When Hg₂SeTe₃Zn₂ (P3m1, no. 156) is calculated with SG4, the volume is 29.8 A^3/atom.
When CoW (Pm-3m, no. 221) is calculated with SCAN (remark: not the ground state), the average DOS within approximately ±0.2 eV of the Fermi level is 0.697 states/eV per atom, the degree of spin polarisation around EF is 15.11 % and the maximum local spin moment is 1.797 μB.
We ran HSE06+D3(BJ) on Al₂CdCl₈Zn (P1, no. 1) and found that its compression modulus is 10 GPa.
We ran r2SCAN on In₂LaZn (C2/m, no. 12) and found that its volume is 25.3 A^3/atom.
When Pb₄SeSnTe₄ (C2/m, no. 12) (-1% strain applied along the [001] axis) is calculated with PBEsol, the strain energy is 0.413 meV/atom and the σ_uniaxial (tensile > 0) is -0.411 GPa.
We ran PBEsol on TaNiGa (I4mm) (remark: without LO-TO splitting) and found that its highest-frequency Γ mode without LO–TO splitting is 230 cm-1.
When ZrMo2N3 (R32) is calculated with PBEsol, the compression modulus is 331 GPa.
We ran LDA on MgLaAg2 (R-3m) and found that its ΔEf is -0.28 eV/atom.
We ran optB88-vdW on H₆IrNaPb (P3m1, no. 156) and found that its volume is 11.5 A^3/atom.
When Cd₂Se₂SnTe₂ (P2, no. 3) (at a pressure of 6 GPa) is calculated with B1WC, the calculated VBM–CBM gap is 0.92 eV.
We ran LDA on MoSi₂Ti (Pmm2, no. 25) and found that its volume is 14.1 A^3/atom.
When AsB₄PSb₂ (R3m, no. 160) is calculated with PBEsol, the lowest optical phonon frequency at Γ (imaginary shown as negative) is 78.77 cm-1.